Calculated properties

Calculations on the (001) surface of monoclinic HfO2 in P21/c (5.2 Å film) with PET-OMat-S (machine-learned potential) yield a γ_surf of 1.2 J m⁻².
Calculations on the (100) surface of Ga2AlP3 (gallium aluminum phosphide) in I-4m2 (film thickness 7.7 Å) with r2SCAN (remark: doubtful: it includes the strain energy of another functional's geometry) yield a γ_surf of 0.9 J m⁻².
Calculations on the (11-20) surface of HfTaNb2N4 (hafnium tantalum niobium nitride) in P3m1 (film thickness 6.0 Å) with PBE yield a γ_surf of 2.4 J m⁻².
Calculations on the (010) surface of Ti-Nb-Mo compound TiNbMo2 in Imm2 (film thickness 8.9 Å) with PBEsol (remark: doubtful: it includes the strain energy of another functional's geometry) yield a γ_surf of 2.7 J m⁻².
With PET-OMat-S (machine-learned potential), we obtain for the (100) surface of GaSb (gallium antimonide) in I-4m2 (film thickness 16.3 Å) a γ_surf of 0.2 J m⁻².
Calculations on the (010) MgCd2C3N6 surface in C2/m (film thickness 15.5 Å) with PBEsol yield a γ_surf of 0.5 J m⁻².
With PBE, we obtain for the (11-20) InGaAsBi surface in R3m (film thickness 4.5 Å) a γ_surf of 0.3 J m⁻².
With PBE, we obtain for the (11-20) surface of Ga2CS in R3m (7.0 Å film) a γ_surf of 1.0 J m⁻².
With RPBE, we obtain for the (001) surface of CoCu2 in I4/mmm (22.5 Å film) (remark: doubtful: it includes the strain energy of another functional's geometry) a γ_surf of 1.3 J m⁻².
Calculations on the (11-20) surface of TiP-type ZrAs in P63/mmc (7.6 Å film) with r2SCAN (remark: doubtful: it includes the strain energy of another functional's geometry) yield a γ_surf of 1.5 J m⁻².
Calculations on the (010) surface of PtPdSi2 in Pmc21 (6.1 Å film) with LDA (remark: doubtful: it includes the strain energy of another functional's geometry) yield a γ_surf of 2.3 J m⁻².
With PBE, we obtain for the (11-20) surface of In-Al compound In2Al5 in R-3m (film thickness 6.2 Å) a γ_surf of 0.5 J m⁻².
Calculations on the (110) fluorite-type NiSi2 surface (film thickness 7.6 Å) with PBEsol yield a γ_surf of 1.3 J m⁻².
Calculations on the (001) WGeSi surface in C2/m (film thickness 18.1 Å) with PBE (remark: doubtful: it includes the strain energy of another functional's geometry) yield a γ_surf of 1.2 J m⁻².
Calculations on the (11-20) CdI2-type PdTe2 surface (film thickness 6.1 Å) with PET-OMAD-S (machine-learned potential) yield a γ_surf of 0.6 J m⁻².
Calculations on the (11-20) alpha-GeTe surface in R3m (film thickness 12.5 Å) with RPBE (remark: doubtful: it includes the strain energy of another functional's geometry) yield a γ_surf of 0.1 J m⁻².
With WC, we obtain for the (100) ordered GaP0.4As0.6 surface in Imm2 (film thickness 7.9 Å) (remark: doubtful: it includes the strain energy of another functional's geometry) a γ_surf of 0.8 J m⁻².
With PET-OMat-S (machine-learned potential), we obtain for the (100) surface of PdNiGe (palladium nickel germanide) in P4/nmm (film thickness 7.2 Å) a γ_surf of 1.4 J m⁻².
Calculations on the (11-20) NaSbSSe surface in R3m (film thickness 6.1 Å) with PBE yield a γ_surf of 0.4 J m⁻².
With PET-OMat-S (machine-learned potential), we obtain for the (100) surface of Cd2ZnTe3 (cadmium zinc telluride) in I-4m2 (film thickness 9.0 Å) a γ_surf of 0.2 J m⁻².
Calculations on the (010) FeB-type TiSi surface (film thickness 7.3 Å) with PET-OMAD-S (machine-learned potential) yield a γ_surf of 2.1 J m⁻².
Calculations on the (010) surface of MnCoP in Pnma (5.1 Å film) with PBEsol yield a γ_surf of 2.5 J m⁻².
Calculations on the (10-10) surface of GaSe (gallium selenide) in P63/mmc (film thickness 13.1 Å) with PBEsol (remark: doubtful: it includes the strain energy of another functional's geometry) yield a γ_surf of 0.4 J m⁻².
With WC, we obtain for the (100) ordered PtGe0.5Si0.5 surface in Pmn21 (film thickness 3.6 Å) (remark: doubtful: it includes the strain energy of another functional's geometry) a γ_surf of 1.1 J m⁻².
With PBE, we obtain for the (11-20) surface of Pb3CdTe4 (lead cadmium telluride) in R-3m (film thickness 11.2 Å) (remark: doubtful: it includes the strain energy of another functional's geometry) a γ_surf of 0.3 J m⁻².
With EAM (force field), we obtain for the (11-20) surface of Al-Ni compound Al2Ni in P-3m1 (film thickness 8.3 Å) a γ_surf of 1.4 J m⁻².
With PW91, we obtain for the (001) ramsdellite MnO2 surface (film thickness 4.6 Å) (remark: not the ground state; doubtful: it includes the strain energy of another functional's geometry) a γ_surf of 0.7 J m⁻².
Calculations on the (001) surface of Ru-Rh compound Ru2Rh in Cmcm (film thickness 8.5 Å) with PET-OMat-S (machine-learned potential) yield a γ_surf of 2.5 J m⁻².
With LDA, we obtain for the (11-20) surface of GaAlAsSb in P3m1 (8.4 Å film) (remark: doubtful: it includes the strain energy of another functional's geometry) a γ_surf of 0.6 J m⁻².
With SevenNet-0 (machine-learned potential), we obtain for the (010) surface of IrMoO5 (iridium molybdenum oxide) in Amm2 (film thickness 9.9 Å) a γ_surf of 0.4 J m⁻².
With PBEsol, we obtain for the (10-10) ordered Sc0.5Ga0.5N surface in R-3m (film thickness 3.6 Å) a γ_surf of 1.8 J m⁻².
Calculations on the (100) ordered Zr0.5Ti0.5O2 surface in Pmma (film thickness 9.7 Å) with PW91 (remark: doubtful: it includes the strain energy of another functional's geometry) yield a γ_surf of 0.7 J m⁻².